Computed values

With r²SCAN, we obtain for monoclinic Sr2RhPuO6 in P21/c, no. 14 a hole effective mass at 18 degrees from the crystallographic a direction of 2.1 m_0, a b-axis hole mass mh,b of 4.1 m_0 and a m* of holes at 18° from the normal to (001) of 6.5 m_0.

Calculations on monoclinic CdZnS2 in Cm, no. 8 with r²SCAN yield a b-axis hole mass mh,b of 0.43 m_0, a m* of holes at 25° from the normal to (001) of 0.93 m_0 and a hole effective mass along [10−1] of 1.8 m_0.

Calculations on monoclinic MgAl6O10 in Cm, no. 8 with r²SCAN yield a mh* along a of 5.0 m_0 and a b-axis hole mass mh,b of 5.7 m_0.

With r²SCAN+U, we obtain for monoclinic Na2PbUBr8 in P2/m, no. 10 a hole effective mass along [101] of 0.30 m_0, a b-axis hole mass mh,b of 3.8 m_0 and an effective mass of holes at an angle of 3° to [10−1] of 44 m_0.

Calculations on Tb2HfS5 in Pnma with r²SCAN yield a hole effective mass along [001] of 0.51 m_0, a b-axis hole mass mh,b of 0.77 m_0 and a mh* along a of 1.0 m_0.

Calculations on tetragonal CuBO2 in I-42d, no. 122 with r²SCAN yield an ab-plane hole mass of 6.6 m_0.

Calculations on orthorhombic K2YNb5O15 in Cmmm, no. 65 with r²SCAN yield a hole effective mass along [001] of 1.1 m_0 and a mh* along a of 4.1 m_0.

Calculations on orthorhombic Cs2GaSb2 in Pnma, no. 62 with r²SCAN+rVV10 yield a hole effective mass along [001] of 0.64 m_0, a b-axis hole mass mh,b of 2.4 m_0 and a mh* along a of 3.5 m_0.